DFT results

* a regular O atom near the interface of amorphous Al2O3 on amorphous InGaZn4O7, 5.1 Å into the amorphous Al2O3 from interface 2, total charge +1, reaction: O-H → H on another O, sought towards the channel's middle: HSE06 hybrid DFT (remark: one path at one site in one model; not checked against measurements) energy barrier from the initial state to the transition state 1.61 eV
* H-terminated GaN(0001) apart from the reaction site, reaction H2(g) + C2H5* → H* + C2H6(g) (exchange with a surface group; the molecule's H atom bonds to the surface group's C atom, and the rest of the molecule stays on the surface) at a surface Ga atom, H on three top atoms in four, a neighbouring Ga bears H, 1.05 nm² cell: transition-state theory on rev-vdW-DF2//r2SCAN+rVV10 (remark: not checked against measurements) lg(r/s⁻¹) per free surface site, gas → TS, 1 Torr, 700 °C -0.9, lg(r/s⁻¹) per free surface site, gas → TS, 1 Torr, 900 °C -0.1, lg(r/s⁻¹) per free surface site, gas → TS, 1 Torr, 1100 °C 0.5
* anatase-type TiO2 containing 1 oxygen vacancy and 2 Ti-site Al for every 8 formula units, lowest arrangement found, (001) film at 0% biaxial strain, space group P-1, the ideal anatase cell's axes a ≤ b, single domain at 0 K and fixed strain: DFT (PBEsol) (remark: the same calculation in r2SCAN+rVV10 missed its lab check; the anatase cell is partly reconstructed) lowest principal static dielectric constant 14.4, middle eigenvalue of the static dielectric tensor 19.8, largest eigenvalue of the static dielectric tensor 24.2
* two-atom system of uncharged Ne and Y in free space, lowest electronic state found, head-on collision, by centre-of-mass energy: scalar-relativistic LDA (remark: not checked against measurements) minimum internuclear distance at a collision energy of 1 eV 1.963 Å, minimum internuclear distance at a collision energy of 3 eV 1.718 Å, minimum internuclear distance at a collision energy of 10 eV 1.454 Å, minimum internuclear distance at a collision energy of 30 eV 1.195 Å, minimum internuclear distance at a collision energy of 100 eV 0.902 Å, minimum internuclear distance at a collision energy of 300 eV 0.680 Å
* CN* on Al/Sc-terminated Al3Sc(111), 1.16 nm² cell: r2SCAN+rVV10//rev-vdW-DF2 (remark: not checked against measurements; the surface itself rearranges; at best metastable in rev-vdW-DF2; may be far too high, as forms that rebuild the surface were set aside) adlayer formation energy per adsorbate at 10.3 nm⁻², from CH4(g), NH3(g) and H2(g) 2.63 eV
* TiSi2 (Fddd), C54 structure, axes b < a < c, in biaxial tension in (001), equal strains in the plane, free along its normal: r2SCAN meta-GGA (remark: not checked against measurements) theoretical biaxial strength at the first true-stress peak 20.7 GPa, engineering strain at the ideal biaxial strength 18 %, ideal-strength-to-biaxial-modulus ratio 0.060
* gas-phase ion-pair formation e⁻ + MgHEt → MgH⁺ + C2H5⁻ + e⁻: r2SCAN-D4//ωB97X-D3(BJ) (remark: not checked against measurements) thermochemical threshold at 0 K 9.62 eV
* dissociation of adsorbed AlH2(CH2CHCH2) into adsorbed AlH(CH2CHCH2) and H on the Al/Ir-terminated IrAl(110) surface: optB88-vdW//rev-vdW-DF2 (remark: this method puts whole depositions too far uphill; a bond is so stretched that an adsorbate may be little more than its pieces) reaction energy E_rxn, non-interacting separate adsorbates -0.12 eV
* dissociation of gaseous SiF(SH)⁻ into SiF and SH⁻: ωB97M-V//ωB97X-D3(BJ) (remark: not checked against measurements) dissociation energy D_0 2.04 eV
* tellurium-doped Si3Ge (P-4m2) with [Te_Si] = 1.5×10²¹ cm⁻³ (4.17% of that sublattice), ordered alloy, periodic array of neutral dopants, site beside 2 Si and 2 Ge, at the undoped r2SCAN lattice, site symmetry mm2, no spin-orbit coupling: r2SCAN meta-GGA (remark: the same calculation in HSE06 missed its lab check; another form is close in energy, and other methods may prefer it; the sampled k-points may miss some valleys) optical effective mass m*_opt of the dopant-free host with as many extra electrons and a uniform neutralizing background 0.449 m_0, bare free-carrier plasmon energy of the impurity-free host with the same number of added electrons in jellium 3.04 eV
* the reaction NH3* + O* → NH2* + OH* on Al-terminated RuAl(100): harmonic transition-state theory on optB88-vdW//rev-vdW-DF2 (remark: the same calculation in rev-vdW-DF2 missed its lab check on barriers) log10 of the reverse rate constant in s⁻¹ at 300 °C, per site at unit coverages 10.2
* amorphous indium gallium zinc oxide with an atomic ratio of In:Ga:Zn = 3:1:2, In atom (neighbours O at 2.05, 2.13 and 2.18 Å; nearest metal Zn at 2.91 Å; 1.82 Å from the defect) with the most spin in its sphere at an O vacancy (charge +1; the missing O was bonded to 1 In, 2 Ga and 1 Zn; nearest metals In at 1.8 Å, Ga at 2.1 Å, Zn at 2.1 Å, Ga at 2.2 Å and In at 3.8 Å): HSE06 on r2SCAN geometries (remark: a learned potential made the glass; it may ionize in a larger cell; this form is never the stable one in HSE06) s-orbital spin population in the atom's PAW sphere 0.206 electrons, p-electron spin moment of the atom within its PAW sphere 0.090 electrons, on-site d spin population (PAW sphere) -0.003 electrons
* orthorhombic molybdenum hexafluoride: r2SCAN+rVV10//rev-vdW-DF2 (remark: not checked against measurements; has imaginary modes) formation enthalpy -2.71 eV per atom
* N in place of O at the 180° domain wall on (100) in polar orthorhombic (Pca21) ZrO2, with the tetragonal pattern reversed and the polar layers in register, charge -1, defect at (0.25, 0.75, 0.25) of the non-polar parent's cell, 3-fold O site, one defect per 51 Å² of wall, wall moving with oxygen crossing the cation plane: r2SCAN on r2SCAN+rVV10 geometries (remark: not checked against measurements) domain-wall propagation barrier in the absence of the defect, at equal wall area 0.071 eV
* gas-phase dissociative ionization e⁻ + TiCp(NH2) → Ti(NH2)⁺ + Cp + 2 e⁻: ωB97M-V//ωB97X-D3(BJ) (remark: not checked against measurements; unsure, as CCSD(T) disagrees) thermochemical threshold at 0 K 10.55 eV
* dissociation of adsorbed SiClF3 into adsorbed SiClF2 and adsorbed F on the Ru/Si-terminated (110) surface of CsCl-type RuSi: optB88-vdW//rev-vdW-DF2 (remark: not checked against measurements) reaction energy E_rxn, non-interacting separate adsorbates -0.61 eV
* amorphous InGaZnO4 with 6.9 OH per nm², intact adsorbed trisilylamine, coverage 0.86 per nm²: r2SCAN on r2SCAN+rVV10 geometries (remark: one small patch, and a learned potential made the glass; the surface is metastable, as it has a lower form; at best metastable, as a reacted form is lower) change in vacuum level on adsorption (after minus before) 0.13 eV
* the gas-phase reaction IrCl(PF3)2 → IrCl(PF3) + PF3: ωB97M-V//PBE0-D3(BJ) in PySCF (remark: not checked against measurements; unsure, as CCSD(T) disagrees; spin-orbit coupling is treated only roughly) bond dissociation energy at 298 K (as an enthalpy) 228.0 kJ/mol
* thermal (plasma-free) ALD of Ru on Ru(0001), Ru(PF3)5 + O3 chemistry, doses: 10 Pa for 2 s then 100 Pa for 10 s, with 5 s purges: a mean-field microkinetic model on r2SCAN+rVV10//rev-vdW-DF2 (worse than guessing on published processes) (remark: this model missed its lab check; self-limited growth) net growth per cycle of ruthenium at a deposition temperature of 400 °C 1.9 atoms/nm²
* reaction Ti(CH3CH(CH2)CH3)CpCl2* → Ti(CH3C(CH2)CH3)CpCl2* + H* on Al-terminated γ-TiAl(110): rev-vdW-DF2 (remark: this method puts whole depositions too far uphill) reaction energy E_rxn, non-interacting separate adsorbates 0.25 eV
* MgCl2 (bulk) (R-3m), etch reaction MgCl2(s) + HCOOH(g) → MgCl(HCOO)(g) + HCl(g): ωB97M-V//r2SCAN+rVV10 (remark: only r2SCAN+rVV10 has a lab check's verdict) overall reaction energy, normalised to the number of atoms removed 2.49 eV
* Pd5As (C2/m), r2SCAN structure, axes a < b < c: r2SCAN + spin-orbit coupling ρλ product (constant mean free path, from the direction-averaged conductivity) 16.0 ×10⁻¹⁶ Ω m²
* titanium (Ti) (P6_3/mmc), Al_Ti center: optB86b-vdW on r2SCAN geometries (remark: not checked against measurements) solution energy of Al relative to bulk Al -0.88 eV
* electron-induced fragmentation of gas-phase GeH into H⁺, a neutral germanium atom and 2 outgoing electrons: CCSD(T)//ωB97X-D3(BJ) (remark: not checked against measurements; an atom's spin-orbit lowering may be too small) thermochemical threshold at 0 K 16.40 eV
* rough Al(111) (fcc, 0.75 ML self-adatoms, random lattice sites), mean of 2 samples, 111 Å² surface cell: PBEsol + Boltzmann transport (remark: the same calculation in r2SCAN missed its lab check) diffuse scattering fraction 1 - p (0 for specular scattering) 0.878, thickness-normalised excess resistivity Δρ·d for one surface of a thick film 7.84 μΩ cm nm
* layered hexagonal (held flat) ZnO with uncompensated vacancies on 4.17% of the O sites, stress-free, Zn48O46 cell: r2SCAN meta-GGA (remark: not checked against measurements) energy above the wurtzite phase 127.5 meV per formula unit
* clean TiN(100) surface, reaction [C5H4N]* + Ru(EtCp)2 → EtCp* + [C5H4N]Ru(EtCp)* (Ru(EtCp)2 = bis(ethylcyclopentadienyl)ruthenium) at a full inhibitor layer of pyridine (bound by pyridine → C5H4N* + ½ H2; 4.5 per nm²), 1.78 nm² cell, gas at 10 Pa: transition-state theory on r2SCAN+rVV10 (remark: not checked against measurements; from a constrained structure, not a true saddle; with estimated vibrations) Arrhenius activation energy E_a with the adsorbed state as initial state, T = 250 °C 8.24 eV, log10 of the frequency factor for reaction of the adsorbed molecule in s⁻¹ at 250 °C 13.5, log10[k(250 °C)/s⁻¹] for the adsorbed precursor state reacting -65.9, log10 of the reaction probability at 250 °C -78.5
* interstitial H in amorphous In-Zn oxide (In:Zn = 5:1), charge +1, as a hydroxyl whose O is bonded to In at 2.26 Å, In at 2.32 Å, In at 2.41 Å, with the next O 1.88 Å from H: r2SCAN meta-GGA (remark: a learned potential made the glass; this method's wavenumbers just missed their lab check) harmonic O–H bond-stretching wavenumber 3282 cm-1, r(O–H) 0.990 Å, Bader net charge on hydrogen 0.61 e
* reactant-side complex in the gas-phase protolytic ligand exchange TiI4 + (CH3)2NNH2 → Ti(CH3N(CH3)NH)I3 + HI, singlet: ωB97X-D3(BJ) distance between the Ti and I atoms whose bond is broken in the reaction 2.64 Å, MBO of the Ti–I bond that breaks in the reaction 1.03, distance between the H and N atoms whose bond is broken in the reaction 1.01 Å, MBO of the H–N bond that breaks in the reaction 0.92, Ti-N internuclear distance for the bond formed in going from reactants to products 2.19 Å, Mayer bond order (MBO) of the Ti–N bond created during the reaction 0.84
* amorphous Ta2O5 surface with 4.7 OH groups per nm², band of the Ta-O stretch of OH bonded to Ta (mixed with the bend of OH bonded to Ta; the lower in wavenumber of 2 such; one mode per cell), 1.3 nm² cell: DFT (PBEsol) (remark: not checked against measurements; one small patch, and a learned potential made the glass; less sure, as it couples to atoms that were held) infrared band strength per cell for out-of-plane polarisation 22 km/mol
* fcc Rh(111) with one adsorbed F atom per cell, 100 Å² surface cell: r2SCAN meta-GGA average Rh-F bonding distance, added atoms to substrate atoms 2.23 Å
* missing O atom near the interface of amorphous HfO2 with amorphous SiO2, 1.2 Å into the amorphous HfO2 from interface 1, total charge +1, reaction: H in the O vacancy → the vacancy + H on a nearby anion: HSE06 + transition-state theory with a kT/h prefactor (remark: one path at one site in one model; not checked against measurements) base-10 logarithm of the zero-point-corrected forward rate in s⁻¹ at 125 °C -25.2, base-10 logarithm of the zero-point-corrected forward rate in s⁻¹ at 400 °C -9.4